compound  symmetry  case  method  remark  result
ordered AgCl$_{0.25}$I$_{0.75}$  No. 156  +2% uniaxial strain along [11-20]  PBE0@PBE  -  computed band gap 2.83 eV
monoclinic TaMoGe2Si2  Cm  -  rSCAN  -  density of states at the Fermi level 0.257 states/eV per atom
ScAu$_2$  No. 191  at 3 GPa  vdW-DF-cx  without LO-TO splitting  highest zone-center phonon 176 cm-1
ordered SnS$_{1.75}$Se$_{0.25}$  No. 6  -  HSE06@PBE  -  computed smallest direct gap 1.660 eV